Relaxed structures from a DFT study of these cases:
- an O vacancy with added NH near the interface of orthorhombic HfO2(100) on amorphous SiO2
- an O vacancy near the interface of orthorhombic HfO2(100) on amorphous SiO2

They can include metastable forms and reference structures, such as a clean host or a free molecule. Learned potentials proposed many of the starting structures, and made any amorphous part.

A periodic cell (HHf50NO173Si37, charge +4, net moment 2 μB), relaxed in r2SCAN:
262
Lattice="11.2608 0 0 0.0512 11.2991 0 0 0 25.829" pbc="T T T"
O 9.613 7.996 0.001
O 11.13 10.24 0.035
O 6.697 1.1 0.138
O 2.799 6.016 0.061
O 4.698 7.791 0.235
O 9.253 1.915 0.306
O 0.298 6.75 0.299
O 7.121 8.83 0.305
O 4.827 4.188 0.439
O 2.424 10.864 0.37
Hf 2.411 1.844 0.945
Hf 9.044 4.12 0.932
Hf 1.028 4.93 0.909
Hf 4.57 5.958 1.209
Hf 11.253 8.573 1.157
Hf 6.817 10.731 1.249
Hf 5.864 2.817 1.332
Hf 3.624 9.504 1.345
Hf 10.428 0.617 1.416
Hf 8.171 7.404 1.391
O 8.758 10.69 1.746
O 4.23 1.586 1.811
O 10.841 3.699 1.848
O 1.917 8.419 1.771
O 6.489 6.225 1.858
O 7.665 3.339 2.413
O 2.009 3.41 2.439
O 0.958 1.093 2.463
O 9.894 7.916 2.542
O 5.367 10.098 2.477
O 3.231 5.595 2.602
O 8.821 5.614 2.579
O 6.494 1.041 2.72
O 11.018 10.189 2.671
O 4.154 7.94 2.756
O 0.716 6.143 2.927
O 7.494 8.61 3.049
O 3.05 10.69 3.045
O 9.777 1.615 3.121
O 5.3 3.951 3.069
Hf 0.267 2.85 3.593
Hf 7.009 5.108 3.614
Hf 2.386 7.29 3.583
Hf 4.665 0.574 3.652
Hf 9.243 9.672 3.688
Hf 7.944 1.835 3.992
Hf 3.423 4.076 3.966
Hf 10.248 6.302 3.983
Hf 5.663 8.561 4.024
Hf 1.253 10.863 3.983
O 3.477 1.976 4.475
O 10.307 4.238 4.511
O 5.818 6.503 4.51
O 1.276 8.763 4.492
O 8.07 11.068 4.54
O 0.515 1.304 5.034
O 7.286 3.579 5.05
O 2.751 5.821 5.067
O 9.541 8.096 5.051
O 5.05 10.34 5.07
O 1.671 3.556 5.209
O 8.442 5.828 5.219
O 10.69 10.355 5.249
O 6.133 1.317 5.284
O 3.972 8.056 5.355
O 4.65 4.255 5.716
O 0.179 6.533 5.712
O 2.461 11.048 5.74
O 9.13 2.032 5.764
O 6.935 8.816 5.752
Hf 2.303 1.81 6.248
Hf 9.091 4.089 6.248
Hf 0.072 8.612 6.235
Hf 4.582 6.303 6.268
Hf 6.845 10.879 6.266
Hf 10.328 0.64 6.586
Hf 5.866 2.903 6.615
Hf 1.355 5.129 6.595
Hf 8.109 7.409 6.582
Hf 3.652 9.654 6.631
O 6.421 6.23 7.135
O 4.122 1.778 7.21
O 10.902 3.972 7.161
O 1.895 8.549 7.171
O 8.654 10.797 7.179
O 0.836 1.144 7.598
O 3.125 5.653 7.639
O 9.872 7.948 7.648
O 7.644 3.441 7.701
O 5.429 10.217 7.714
O 11.008 10.17 7.824
O 6.519 1.183 7.919
O 1.981 3.381 7.894
O 8.793 5.682 7.856
O 4.247 7.97 7.977
O 0.752 6.272 8.348
O 9.758 1.743 8.426
O 5.282 3.998 8.382
O 7.52 8.528 8.403
O 3.081 10.812 8.383
Hf 2.434 7.409 8.837
Hf 4.743 0.669 8.896
Hf 0.178 2.913 8.905
Hf 7.007 5.188 8.867
Hf 9.195 9.706 8.86
Hf 1.213 10.862 9.099
Hf 3.446 4.004 9.221
Hf 10.177 6.438 9.208
Hf 7.928 1.913 9.297
Hf 5.711 8.69 9.299
O 5.817 6.614 9.709
O 1.317 8.784 9.816
O 3.542 1.97 9.944
O 10.348 4.396 9.851
O 8.158 11.177 9.924
O 0.615 1.291 10.125
O 2.789 5.792 10.168
O 9.602 8.155 10.27
O 7.341 3.695 10.38
O 10.668 10.389 10.367
O 5.027 10.464 10.351
O 8.387 5.972 10.458
O 6.189 1.454 10.585
O 1.648 3.568 10.591
O 3.987 8.165 10.714
O 4.702 4.223 10.966
O 2.236 10.965 10.991
O 9.187 2.201 11.113
O 0.182 6.636 11.085
O 6.926 8.92 11.081
Hf 4.567 6.236 11.269
Hf 11.294 8.704 11.433
Hf 2.204 1.662 11.457
Hf 9.074 4.26 11.484
Hf 6.83 10.953 11.65
Hf 10.068 0.486 11.709
Hf 1.367 5.259 11.808
Hf 3.62 9.855 11.876
Hf 8.05 7.482 11.99
Hf 6.01 2.997 12.055
O 6.2 6.232 12.396
O 10.933 4.088 12.534
O 0.37 1.528 12.646
N 1.957 8.726 12.641
O 8.53 11.083 12.579
O 3.093 6.021 12.676
O 3.494 0.728 12.856
O 9.733 8.218 12.858
O 8.793 5.728 12.998
O 10.989 10.269 12.974
O 6.121 1.19 13.077
O 5.234 10.239 13.132
O 1.995 3.339 13.217
O 7.661 3.62 13.191
Si 0.373 2.936 13.422
O 4.572 3.258 13.438
Si 4.844 0.443 13.772
O 1.203 5.94 13.834
O 7.153 7.982 13.771
O 2.378 9.365 13.79
Si 6.07 6.825 13.981
Si 10.197 9.276 14.021
Si 8.032 4.905 14.208
Si 3.278 3.479 14.346
O 4.53 7.112 14.273
Si 2.998 6.322 14.355
H 0.472 5.968 14.46
O 6.674 5.563 14.809
O 0.136 8.514 14.814
O 11.062 2.797 14.861
O 3.254 4.897 15.068
O 9.095 9.648 15.117
Si 1.653 8.715 15.261
O 4.723 0.638 15.374
O 2.862 2.335 15.403
O 9.049 4.864 15.448
O 2.427 7.361 15.478
O 0.315 0.367 15.933
Si 11.004 1.851 16.178
Si 4.078 1.811 16.359
O 9.441 7.362 16.398
O 9.447 1.684 16.531
O 5.033 3.128 16.47
O 1.753 9.651 16.543
Si 9.126 8.952 16.615
Si 9.454 5.782 16.757
Si 0.508 10.546 17.117
O 10.882 5.148 17.188
O 0.568 2.672 17.286
O 7.453 3.158 17.261
O 10.408 9.675 17.333
O 7.716 9.175 17.393
Si 5.981 3.624 17.701
Si 8.646 2.25 17.821
O 3.626 1.403 17.854
O 8.539 5.564 18.032
Si 11.096 3.836 18.145
O 6.006 5.199 18.105
O 0.899 11.274 18.492
O 8.024 1.006 18.622
O 9.706 3.154 18.664
Si 7.014 8.938 18.871
O 5.51 2.782 18.993
Si 7.264 5.833 18.959
O 5.401 9.076 19.14
Si 4.215 1.879 19.325
O 0.789 4.238 19.347
O 7.275 7.403 19.252
O 1.298 6.881 19.661
Si 8.397 0.127 19.924
O 7.728 9.986 19.868
Si 0.308 10.911 19.967
O 10.024 11.25 19.993
O 4.691 0.571 20.113
O 0.506 9.332 20.13
Si 1.157 5.417 20.348
O 3.269 2.699 20.374
O 7.43 5.077 20.369
O 3.048 8.754 20.424
Si 1.537 8.2 20.582
Si 4.658 8.815 20.576
O 2.574 5.119 21.04
O 0.975 0.464 21.117
O 7.97 0.96 21.214
O 5.059 4.407 21.189
O 5.174 7.456 21.301
Si 3.56 3.923 21.434
O 0.025 5.513 21.515
Si 4.688 0.205 21.695
Si 6.57 4.652 21.665
O 5.068 9.935 21.68
O 1.112 7.823 22.121
O 7.209 3.309 22.266
O 3.261 0.448 22.361
Si 7.229 1.711 22.393
Si 1.689 0.666 22.53
O 5.74 1.1 22.531
Si 0.354 6.508 22.741
O 6.504 5.817 22.806
Si 5.435 7.029 22.833
O 3.428 3.64 23.039
O 1.397 2.132 23.16
O 4.028 6.602 23.531
O 10.305 6.744 23.646
O 1.238 10.874 23.646
O 8.089 1.426 23.749
O 1.498 5.872 23.71
O 6.019 8.24 23.769
Si 2.535 2.829 24.112
Si 2.693 6.688 24.416
O 2.278 8.253 24.842
O 3.329 1.727 24.979
Si 7.897 1.937 25.234
Si 10.097 6.436 25.23
Si 1.124 11.069 25.222
Si 5.736 8.738 25.255
O 1.883 3.559 25.489
O 10.589 4.767 25.486
O 7.39 3.434 25.611
O 5.136 10.188 25.697
O 0.592 1.238 25.77
O 8.563 5.901 25.809

A periodic cell (HHf50NO173Si37, charge +4), relaxed in r2SCAN:
262
Lattice="11.2608 0 0 0.0512 11.2991 0 0 0 25.829" pbc="T T T"
O 9.629 7.994 0.003
O 11.154 10.253 0.034
O 6.698 1.098 0.129
O 2.843 6.035 0.148
O 4.905 7.68 0.217
O 9.26 1.918 0.305
O 0.311 6.767 0.328
O 7.217 8.852 0.278
O 4.832 4.147 0.436
O 2.45 10.944 0.378
Hf 2.405 1.854 0.933
Hf 9.066 4.118 0.931
Hf 1.065 4.959 0.914
Hf 3.548 9.322 1.085
Hf 4.608 5.903 1.247
Hf 11.251 8.593 1.162
Hf 6.802 10.709 1.225
Hf 5.882 2.795 1.336
Hf 10.427 0.622 1.413
Hf 8.189 7.393 1.394
O 4.224 1.594 1.785
O 10.861 3.7 1.839
O 8.753 10.7 1.754
O 6.538 6.189 1.873
O 1.849 8.436 1.898
O 0.952 1.1 2.449
O 7.677 3.331 2.416
O 2.026 3.407 2.433
O 5.341 10.069 2.409
O 9.899 7.912 2.544
O 8.856 5.596 2.578
O 6.48 1.027 2.712
O 3.252 5.584 2.659
O 4.156 7.905 2.659
O 11.008 10.197 2.671
O 0.734 6.112 2.955
O 7.489 8.604 3.031
O 3.031 10.674 3.027
O 9.776 1.619 3.122
O 5.305 3.958 3.063
Hf 4.611 0.522 3.578
Hf 0.271 2.846 3.582
Hf 7.027 5.099 3.612
Hf 2.414 7.3 3.584
Hf 9.238 9.669 3.677
Hf 7.929 1.82 3.983
Hf 3.429 4.06 3.98
Hf 10.27 6.287 3.982
Hf 5.636 8.564 3.952
Hf 1.271 10.842 3.955
O 3.482 1.954 4.47
O 10.308 4.224 4.522
O 5.804 6.499 4.496
O 1.268 8.751 4.524
O 8.065 11.058 4.534
O 0.52 1.29 5.024
O 9.539 8.082 5.045
O 5.048 10.327 5.039
O 7.285 3.564 5.055
O 2.745 5.809 5.109
O 1.671 3.544 5.214
O 8.431 5.814 5.205
O 10.67 10.344 5.244
O 6.14 1.31 5.291
O 3.93 8.058 5.279
O 4.652 4.249 5.735
O 0.167 6.512 5.741
O 6.915 8.797 5.724
O 2.453 11.037 5.742
O 9.127 2.023 5.766
Hf 2.311 1.796 6.231
Hf 9.086 4.078 6.242
Hf 4.568 6.316 6.235
Hf 0.076 8.602 6.221
Hf 6.827 10.866 6.232
Hf 8.099 7.397 6.544
Hf 10.337 0.633 6.554
Hf 5.867 2.885 6.608
Hf 1.369 5.115 6.608
Hf 3.652 9.644 6.601
O 6.4 6.223 7.135
O 4.126 1.748 7.208
O 10.901 3.965 7.18
O 1.895 8.553 7.194
O 8.639 10.791 7.163
O 0.838 1.135 7.59
O 9.858 7.943 7.639
O 7.627 3.443 7.708
O 3.149 5.645 7.681
O 5.424 10.208 7.703
O 8.776 5.665 7.829
O 11.005 10.162 7.804
O 6.522 1.165 7.918
O 2.006 3.374 7.904
O 4.259 7.956 7.899
O 9.755 1.736 8.43
O 5.275 3.955 8.43
O 0.771 6.258 8.361
O 7.511 8.5 8.381
O 3.091 10.796 8.384
Hf 2.479 7.393 8.837
Hf 9.178 9.718 8.805
Hf 4.744 0.665 8.882
Hf 0.195 2.876 8.879
Hf 6.939 5.217 8.868
Hf 10.17 6.415 9.139
Hf 1.225 10.817 9.073
Hf 7.911 1.929 9.273
Hf 3.455 4.043 9.263
Hf 5.707 8.648 9.262
O 5.683 6.593 9.734
O 1.299 8.751 9.811
O 10.412 4.397 9.893
O 8.197 11.194 9.931
O 3.566 1.963 9.98
O 0.634 1.232 10.112
O 2.737 5.798 10.233
O 9.585 8.158 10.245
O 10.652 10.37 10.318
O 7.301 3.705 10.38
O 8.409 5.955 10.375
O 5.033 10.446 10.357
O 1.631 3.502 10.549
O 6.188 1.45 10.568
O 3.875 8.162 10.627
O 6.937 8.933 11.001
O 2.256 10.88 11.018
O 9.146 2.197 11.113
O 4.624 4.294 11.073
O 0.114 6.642 11.074
Hf 2.209 1.588 11.442
Hf 11.248 8.707 11.361
Hf 9.024 4.257 11.463
Hf 4.468 6.34 11.476
Hf 10.03 0.472 11.648
Hf 6.849 10.963 11.624
Hf 1.194 5.148 11.661
Hf 8.133 7.497 11.838
Hf 3.712 9.803 11.863
Hf 5.962 3.031 12.026
O 6.389 6.228 12.179
O 10.863 3.962 12.497
O 0.346 1.44 12.633
O 8.545 11.041 12.579
O 2.732 5.986 12.743
O 1.97 8.713 12.702
O 9.794 8.173 12.837
O 3.517 0.729 12.859
O 11.012 10.235 12.921
O 8.831 5.742 12.961
O 6.145 1.237 13.059
O 5.304 10.281 13.106
O 1.945 3.267 13.197
O 7.56 3.708 13.178
O 4.606 7.442 13.344
Si 0.328 2.842 13.401
O 4.548 3.273 13.489
O 7.274 8.105 13.594
Si 6.123 7.017 13.662
N 2.475 9.324 13.712
Si 4.886 0.472 13.755
O 0.745 5.794 13.922
Si 10.202 9.264 13.979
Si 7.922 5.028 14.143
Si 3.216 3.402 14.335
Si 2.327 6.061 14.34
H 11.241 5.706 14.503
O 6.56 5.791 14.656
O 0.164 8.525 14.788
O 11.046 2.764 14.859
O 3.021 4.831 15.064
O 9.124 9.643 15.098
O 2.464 7.334 15.304
Si 1.663 8.723 15.264
O 4.768 0.645 15.361
O 2.841 2.263 15.407
O 8.885 4.945 15.43
O 0.362 0.355 15.921
Si 11.012 1.828 16.188
Si 4.09 1.793 16.353
O 9.446 7.376 16.402
O 9.458 1.625 16.541
O 4.987 3.154 16.464
Si 9.134 8.969 16.608
O 1.775 9.598 16.578
Si 9.392 5.795 16.746
O 10.825 5.11 17.092
Si 0.531 10.546 17.12
O 7.433 3.131 17.204
O 0.552 2.682 17.291
O 10.426 9.685 17.316
O 7.727 9.189 17.391
Si 5.976 3.618 17.682
O 3.657 1.359 17.844
Si 8.618 2.225 17.794
Si 11.046 3.847 18.128
O 6.017 5.189 18.094
O 8.545 5.569 18.061
O 0.87 0.026 18.463
O 7.977 1.006 18.615
O 9.662 3.15 18.633
Si 7.018 8.945 18.874
O 5.52 2.766 18.969
Si 7.255 5.832 18.974
O 7.266 7.405 19.24
O 5.408 9.087 19.151
Si 4.231 1.859 19.316
O 0.678 4.301 19.354
O 1.24 6.901 19.652
O 9.979 0.008 19.93
Si 8.395 0.136 19.914
O 7.755 9.98 19.868
Si 0.311 10.95 19.932
O 0.501 9.366 20.009
O 4.723 0.57 20.123
O 3.255 2.683 20.331
O 7.422 5.084 20.383
Si 1.155 5.444 20.361
O 3.034 8.749 20.375
Si 1.505 8.24 20.535
Si 4.641 8.804 20.578
O 2.632 5.138 20.903
O 0.976 0.456 21.11
O 7.985 0.951 21.217
O 5.072 4.339 21.16
O 5.153 7.444 21.303
Si 3.553 3.921 21.379
O 0.162 5.521 21.64
Si 4.691 0.201 21.706
Si 6.559 4.631 21.672
O 5.028 9.923 21.69
O 1.03 7.955 22.064
O 3.264 0.494 22.349
O 7.22 3.294 22.263
Si 7.242 1.698 22.401
Si 1.687 0.674 22.526
O 5.76 1.075 22.543
O 6.452 5.783 22.811
Si 0.411 6.634 22.791
Si 5.434 7.042 22.848
O 3.359 3.694 22.983
O 1.376 2.14 23.147
O 4.048 6.733 23.621
O 10.314 6.777 23.649
O 1.248 10.886 23.64
O 6.151 8.233 23.715
O 8.108 1.421 23.752
O 1.565 6.225 23.839
Si 2.508 2.87 24.08
Si 2.779 6.969 24.614
O 3.34 1.784 24.944
Si 7.902 1.936 25.235
Si 10.118 6.443 25.227
O 2.591 8.487 25.17
Si 5.852 8.697 25.208
Si 1.144 11.083 25.217
O 1.868 3.589 25.457
O 10.619 4.785 25.484
O 7.402 3.434 25.613
O 5.182 10.123 25.613
O 0.592 1.253 25.753
O 8.584 5.897 25.805

A periodic cell (HHf50NO173Si37, charge +3, net moment 1 μB), relaxed in r2SCAN:
262
Lattice="11.2608 0 0 0.0512 11.2991 0 0 0 25.829" pbc="T T T"
O 9.613 7.994 0.01
O 11.138 10.248 0.031
O 6.683 1.095 0.131
O 2.84 6.031 0.16
O 4.907 7.668 0.226
O 9.246 1.909 0.299
O 0.299 6.765 0.332
O 7.208 8.852 0.288
O 4.825 4.136 0.431
O 2.424 10.927 0.395
Hf 2.403 1.843 0.923
Hf 9.057 4.117 0.925
Hf 1.063 4.948 0.887
Hf 3.523 9.298 1.062
Hf 11.232 8.59 1.165
Hf 6.785 10.707 1.232
Hf 5.871 2.791 1.338
Hf 4.597 5.885 1.25
Hf 10.415 0.618 1.413
Hf 8.178 7.391 1.399
O 4.216 1.593 1.792
O 10.851 3.697 1.83
O 8.737 10.697 1.759
O 6.527 6.186 1.876
O 1.829 8.429 1.898
O 7.666 3.331 2.414
O 2.014 3.408 2.425
O 5.33 10.068 2.42
O 0.935 1.1 2.452
O 8.845 5.595 2.579
O 9.884 7.912 2.552
O 6.469 1.026 2.716
O 3.242 5.585 2.666
O 4.136 7.911 2.67
O 10.992 10.196 2.673
O 0.72 6.112 2.962
O 7.475 8.599 3.04
O 3.015 10.681 3.043
O 9.761 1.62 3.119
O 5.292 3.962 3.058
Hf 4.595 0.519 3.584
Hf 0.26 2.846 3.573
Hf 7.015 5.101 3.614
Hf 2.391 7.3 3.583
Hf 9.222 9.67 3.682
Hf 7.916 1.82 3.983
Hf 3.412 4.06 3.978
Hf 10.255 6.289 3.982
Hf 5.618 8.564 3.96
Hf 1.256 10.843 3.958
O 3.466 1.955 4.471
O 10.29 4.224 4.513
O 5.791 6.496 4.499
O 1.251 8.753 4.527
O 8.05 11.059 4.537
O 0.504 1.293 5.027
O 5.031 10.326 5.048
O 7.269 3.565 5.053
O 2.73 5.811 5.109
O 9.521 8.087 5.054
O 1.656 3.547 5.206
O 8.418 5.819 5.212
O 6.13 1.307 5.296
O 3.932 8.053 5.307
O 10.654 10.348 5.25
O 4.638 4.25 5.727
O 0.147 6.517 5.739
O 6.902 8.8 5.731
O 2.435 11.038 5.748
O 9.113 2.023 5.762
Hf 2.288 1.798 6.228
Hf 9.077 4.078 6.236
Hf 4.559 6.305 6.244
Hf 0.052 8.609 6.227
Hf 6.819 10.864 6.242
Hf 10.317 0.636 6.567
Hf 5.851 2.886 6.608
Hf 1.347 5.123 6.597
Hf 8.084 7.405 6.56
Hf 3.632 9.647 6.61
O 6.391 6.224 7.14
O 4.103 1.761 7.197
O 10.889 3.958 7.155
O 1.882 8.538 7.175
O 8.63 10.793 7.168
O 0.821 1.147 7.603
O 7.624 3.433 7.703
O 3.122 5.651 7.676
O 9.843 7.946 7.65
O 5.401 10.215 7.702
O 8.767 5.674 7.838
O 10.992 10.167 7.819
O 6.493 1.179 7.926
O 1.975 3.383 7.899
O 4.236 7.964 7.96
O 9.74 1.73 8.426
O 5.258 3.979 8.407
O 0.744 6.266 8.351
O 7.493 8.524 8.395
O 3.06 10.805 8.379
Hf 2.419 7.409 8.832
Hf 9.167 9.711 8.839
Hf 4.716 0.674 8.879
Hf 0.165 2.914 8.894
Hf 6.977 5.181 8.851
Hf 1.192 10.873 9.088
Hf 3.414 4.035 9.239
Hf 10.155 6.436 9.181
Hf 7.908 1.905 9.284
Hf 5.689 8.695 9.284
O 5.798 6.611 9.739
O 10.305 4.385 9.81
O 1.304 8.795 9.808
O 3.529 1.986 9.934
O 8.1 11.159 9.894
O 0.579 1.299 10.143
O 2.779 5.83 10.234
O 9.561 8.156 10.264
O 5.019 10.472 10.339
O 7.314 3.693 10.386
O 8.363 5.967 10.436
O 10.641 10.392 10.358
O 6.172 1.46 10.601
O 1.63 3.591 10.593
O 3.98 8.183 10.708
O 4.679 4.244 11.012
O 0.143 6.633 11.03
O 2.227 10.994 10.973
O 9.16 2.18 11.1
O 6.903 8.919 11.085
Hf 4.549 6.256 11.289
Hf 2.192 1.693 11.439
Hf 9.068 4.243 11.446
Hf 11.273 8.7 11.409
Hf 6.83 10.957 11.637
Hf 10.098 0.502 11.71
Hf 3.607 9.881 11.845
Hf 1.333 5.321 11.875
Hf 8.067 7.489 11.933
Hf 6.013 2.999 12.059
O 10.904 4.013 12.464
O 6.165 6.293 12.457
N 1.937 8.748 12.588
O 8.538 11.087 12.55
O 0.397 1.518 12.684
O 3.492 0.76 12.839
O 3.105 6.187 12.827
O 9.731 8.224 12.832
O 8.818 5.726 12.958
O 10.986 10.273 12.965
O 6.121 1.195 13.089
O 5.211 10.245 13.125
O 1.996 3.386 13.216
O 7.686 3.615 13.198
Si 0.378 2.949 13.421
O 4.582 3.289 13.466
O 0.845 5.927 13.705
Si 4.831 0.453 13.759
O 7.27 8.011 13.777
O 2.369 9.345 13.758
Si 6.216 6.857 14.036
Si 10.176 9.283 13.998
H 11.23 5.875 14.097
Si 8.117 4.894 14.193
Si 3.27 3.505 14.345
Si 3.289 6.396 14.473
O 4.729 7.166 14.537
O 6.792 5.571 14.837
O 0.105 8.517 14.794
O 11.095 2.843 14.876
O 3.253 4.922 15.089
O 9.088 9.659 15.107
Si 1.624 8.699 15.206
O 4.695 0.643 15.362
O 2.847 2.366 15.404
O 9.17 4.889 15.41
O 2.394 7.335 15.411
O 0.358 0.413 15.909
Si 11.038 1.891 16.188
Si 4.062 1.818 16.348
O 9.472 7.381 16.42
O 9.479 1.698 16.533
O 5.026 3.127 16.468
O 1.748 9.639 16.488
Si 9.142 8.972 16.608
Si 9.496 5.796 16.757
Si 0.532 10.572 17.075
O 7.454 3.135 17.24
O 0.573 2.707 17.322
O 10.896 5.176 17.275
O 10.419 9.723 17.301
O 7.729 9.178 17.391
Si 5.985 3.596 17.701
O 3.612 1.395 17.839
Si 8.654 2.241 17.816
O 8.502 5.543 17.965
O 5.994 5.167 18.122
Si 11.089 3.847 18.208
O 0.875 0.024 18.439
O 8.037 0.991 18.611
O 9.688 3.153 18.681
Si 7.268 5.815 18.945
Si 7.034 8.925 18.872
O 5.527 2.725 18.975
O 7.299 7.386 19.233
O 5.424 9.052 19.154
Si 4.213 1.849 19.313
O 0.732 4.221 19.457
O 1.275 6.854 19.68
Si 8.428 0.115 19.913
O 7.764 9.97 19.863
Si 0.344 10.92 19.909
O 0.545 9.336 19.961
O 10.058 11.257 19.959
O 4.668 0.53 20.094
O 3.274 2.681 20.355
O 7.457 5.073 20.36
Si 1.188 5.411 20.418
O 3.058 8.723 20.397
Si 1.525 8.214 20.535
Si 4.664 8.781 20.587
O 2.663 5.132 20.979
O 1.015 0.419 21.092
O 8.013 0.934 21.213
O 5.106 4.326 21.158
O 5.173 7.426 21.317
Si 3.593 3.906 21.412
Si 4.691 0.184 21.683
Si 6.598 4.628 21.656
O 0.173 5.515 21.676
O 5.07 9.913 21.679
O 1.019 7.963 22.061
O 7.266 3.29 22.243
O 3.276 0.442 22.362
Si 7.254 1.693 22.38
Si 1.7 0.658 22.52
O 5.757 1.097 22.481
O 6.486 5.773 22.803
Si 0.414 6.647 22.809
Si 5.45 7.018 22.862
O 3.422 3.656 23.013
O 1.406 2.138 23.114
O 4.068 6.699 23.638
O 1.232 10.889 23.64
O 10.314 6.793 23.66
O 6.159 8.216 23.728
O 8.083 1.403 23.751
O 1.573 6.242 23.849
Si 2.53 2.841 24.087
Si 2.796 6.969 24.63
O 3.318 1.735 24.95
Si 7.887 1.929 25.233
Si 10.108 6.445 25.237
O 2.618 8.494 25.155
Si 5.848 8.689 25.218
Si 1.132 11.079 25.219
O 1.872 3.578 25.446
O 10.606 4.783 25.473
O 7.395 3.429 25.605
O 5.177 10.115 25.614
O 0.576 1.249 25.753
O 8.571 5.897 25.807
